Calculated properties

Hf$_2$TiMnAl$_3$ (space group No. 183) (uniaxially strained by -1% along [11$\bar{2}$0]) was studied in MACE-MPA-0 (machine-learned potential), where its strain energy equals 0.813 meV/atom and its σ (uniaxial, tension positive) equals -1.537 GPa. HgGaAlTe$_2$SSe (space group No. 1) was studied in DFT (PBEsol), where its directionally averaged hole effective mass (harmonic mean) equals 0.227 m0, its polycrystalline shear modulus in the Voigt-Reuss-Hill approximation equals 18.99 GPa, its E$_{Hill}$ equals 48.10 GPa, its frequency of the highest optical mode at Γ in the computed cell equals 406.9 cm-1, its energy relative to the composition-weighted average of HgGaAlS$_3$Se and HgGaAlTe$_3$Se in their P1 forms equals 12.09 meV/atom and its ν$_{VRH}$ equals 0.266. Within DFT-LDA, TaVMoRu (space group No. 216) is found to have a heat of formation of -0.27 eV per atom. SrCu$_3$Si$_2$ (space group No. 191) was studied in vdW-DF2, where its heat of formation equals -0.04 eV per atom. RbZnSbCl$_6$ (space group No. 149) was studied in PET-OMAD-S+D3(BJ) (machine-learned potential), where its minimum optical phonon frequency ω$_{min}$ at the Γ point (imaginary modes negative) equals -30.29 cm-1. CdTl$_4$Sb$_4$Te (space group No. 160) (lattice fixed to that of CdTl$_4$Sb$_4$Se) was studied in HSE06 hybrid DFT, where its calculated E$_g$ equals 0.00 eV. Sc3HfZr2Ni6 (space group C2/m) (+2% biaxial strain in the (001) plane, other dimensions held) was studied in r2SCAN meta-GGA, where its minimum optical phonon frequency ω$_{min}$ at the Γ point (imaginary modes negative) equals -35.52 cm-1. WPdNi$_2$Ge$_2$ (space group No. 99) was studied in SevenNet-0 (machine-learned potential), where its atomic volume equals 13.9 Å^3/atom. VPdSb (space group No. 216) (at 2.5 gigapascals) was studied in MS-PBEl, where its atomic volume equals 19.3 Å^3/atom. Within DFT (PBEsol), AgGaCl4 (space group I-4) is found to have a polycrystalline shear modulus in the Voigt-Reuss-Hill approximation of 3.00 GPa, an E$_{Hill}$ of 7.70 GPa, a second-order elastic constant C$_{11}$ of 8.12 GPa, a second-order elastic constant C$_{12}$ of 2.96 GPa and a second-order elastic constant C$_{13}$ of 6.18 GPa. Within GAM, 3C-carborundum (space group No. 216) (biaxial ε$_∥$ = +3%, (111) plane) is found to have a calculated E$_g$ of 1.81 eV. Experimentally, unstrained SiC (3C, F-43m) has a band gap of 2.36 eV (298 K). SiC$_2$P$_4$ (space group No. 224) was studied in r2SCAN meta-GGA, where its atomic volume equals 49.5 Å^3/atom. Sc4As3Se (space group Cmmm) was studied in HSE06 hybrid DFT, where its atomic volume equals 20.3 Å^3/atom. Ag$_2$SnH$_6$ (space group No. 164) was studied in MACE-MPA-0 (machine-learned potential), where its minimum optical phonon frequency ω$_{min}$ at the Γ point (imaginary modes negative) equals -128.4 cm-1. Ta3Mo (space group Cmmm) was studied in r2SCAN meta-GGA, where its density of states within about 0.2 eV of the Fermi energy equals 0.988 states/eV per atom. Zr$_4$AgGa (space group No. 97) (uniaxially strained by -0.8% along [100]) was studied in r2SCAN+SOC, where its calculated E$_g$ equals 0.00 eV. CaAg2Te2 (space group P-3m1) was studied in DFT (PBEsol), where its heat of formation equals -0.67 eV per atom. Within Hartree-Fock, Ba$_2$Ca$_2$SiGeS$_8$ (space group No. 6) (remark: doubtful: it includes the strain energy of another functional's geometry) is found to have an energy relative to the composition-weighted average of BaCaGeS$_4$ and BaCaSiS$_4$ in their P21/m forms of 0.953 meV/atom. Within DFT (PBEsol), Ag$_2$HgSe$_4$ (space group No. 88) is found to have a second-order elastic constant C$_{44}$ of 1.37 GPa and a ν$_{VRH}$ of 0.433. Na$_2$ZrAs$_2$ (space group No. 164) was studied in PET-OMat-S (machine-learned potential), where its minimum optical phonon frequency ω$_{min}$ at the Γ point (imaginary modes negative) equals 93.02 cm-1. Within HSE06 hybrid DFT, K$_3$F$_2$Br (space group No. 71) is found to have a calculated E$_g$ of 5.96 eV. HfZrS$_3$Te (space group No. 8) (biaxial ε$_∥$ = -0.75%, (100) plane) was studied in r2SCAN+D3(BJ) (remark: without LO-TO splitting), where its maximum zone-center phonon frequency (no LO-TO splitting) equals 316 cm-1. Pt$_2$Au (space group No. 71) was studied in r2SCAN meta-GGA, where its room-temperature resistivity equals 11.2 μΩ·cm. Within r2SCAN meta-GGA, TiZrBi (space group I4/mmm) is found to have a density of states within about 0.2 eV of the Fermi energy of 1.049 states/eV per atom.